Computed values

Formula & Symmetry & Case & Functional & Remark & Result \\
\hline
C & - & sheet, +1.5% biaxial strain in its plane & DFT (PBE) & - & energy relative to the unstrained structure 14.73 meV per atom; average in-plane stress σ$_{2D}$ (+ tensile, − compressive) 5.761 N/m \\
Ag1 Ta1 W3 & Cm, No. 8 & +1% [001] uniaxial strain & DFT (r2SCAN) & - & energy relative to the unstrained structure 1.697 meV per atom; uniaxial stress (tension positive) 3.281 GPa \\
ordered GaTe$_{0.25}$Se$_{0.25}$S$_{0.5}$ & Fmm2, No. 42 & -1.5% strain along the [001] axis, no transverse cell relaxation & DFT (r2SCAN) & - & energy relative to the unstrained structure 0.713 meV per atom; uniaxial stress (tension positive) -0.417 GPa \\
Bi1 Ir2 Nb1 S8 & Pmn2$_{1}$, No. 31 & -1% equibiaxial strain in (001) & r²SCAN+D3(BJ) & - & energy relative to the unstrained structure 2.656 meV per atom; average in-plane stress (σ$_{xx}$ + σ$_{yy}$)/2 (tensile > 0) -2.099 GPa \\
Mo1 Ta1 & Cmmm, No. 65 & strained +1.2% in shear between [100] and [010] & EAM (force field) & - & energy relative to the unstrained structure 0.786 meV per atom; shear component of the stress tensor 1.262 GPa \\
Sb1 Sn1 & Pmna, No. 53 & -1% equibiaxial strain in (001) & DFT (PBEsol) & doubtful & energy relative to the unstrained structure 1.035 meV per atom \\
orthorhombic Ca$_{2}$Si & - & -3% strain along the [010] axis, no transverse cell relaxation & DFT (PBEsol) & - & energy relative to the unstrained structure 6.291 meV per atom; uniaxial stress (tension positive) -2.487 GPa \\
Ag1 Na1 Se1 & P4/nmm, No. 129 & +0.75% equibiaxial strain in (001) & MACE-MPA-0 (machine-learned potential) & - & energy relative to the unstrained structure 0.386 meV per atom; average in-plane stress (σ$_{xx}$ + σ$_{yy}$)/2 (tensile > 0) 0.356 GPa \\
ordered Mg$_{0.2}$Zn$_{0.8}$O & Cm, No. 8 & -0.5% equibiaxial strain in (100) & PET-OMAD-S (machine-learned potential) & - & energy relative to the unstrained structure 0.307 meV per atom; average in-plane stress (σ$_{xx}$ + σ$_{yy}$)/2 (tensile > 0) -0.872 GPa \\
FeCo7 & Cmm2 & +2% uniaxial strain along [010] & EAM (force field) & - & energy relative to the unstrained structure 3.816 meV per atom; uniaxial stress (tension positive) 5.510 GPa \\
Bi1 In3 O6 & R3, No. 146 & -2% equibiaxial strain in (11$\bar{2}$0) & DFT (PBEsol) & - & energy relative to the unstrained structure 7.074 meV per atom; average in-plane stress (σ$_{xx}$ + σ$_{yy}$)/2 (tensile > 0) -4.042 GPa \\
Ag1 Cr1 Se1 Te1 & R3m, No. 160 & +1.5% equibiaxial strain in (0001) & SevenNet-0 (machine-learned potential) & - & energy relative to the unstrained structure 2.600 meV per atom; average in-plane stress (σ$_{xx}$ + σ$_{yy}$)/2 (tensile > 0) 1.142 GPa \\
Co1 Fe7 & P2/m, No. 10 & -3% strain along the [010] axis, no transverse cell relaxation & DFT (PBEsol) & doubtful & energy relative to the unstrained structure 11.27 meV per atom \\
Co1 Fe1 Ni4 Pt2 & Pmmm, No. 47 & -0.8% equibiaxial strain in (001) & MACE-MPA-0 (machine-learned potential) & - & energy relative to the unstrained structure 1.441 meV per atom; average in-plane stress (σ$_{xx}$ + σ$_{yy}$)/2 (tensile > 0) -2.366 GPa \\
O7 Sc1 Ti2 Y1 & C2, No. 5 & -1% [100] uniaxial strain & SevenNet-l3i5 (machine-learned potential) & - & energy relative to the unstrained structure 0.538 meV per atom; uniaxial stress (tension positive) -1.216 GPa \\
Cl1 H1 O1 Zr1 & Pmm2, No. 25 & (001) in-plane biaxial strain of +1.6%, no out-of-plane cell relaxation & CHGNet 0.3.0 (machine-learned potential) & doubtful: it relaxed to a cell whose proportions differ from the given one's by over 8% & energy relative to the unstrained structure 2.363 meV per atom; average in-plane stress (σ$_{xx}$ + σ$_{yy}$)/2 (tensile > 0) 1.753 GPa \\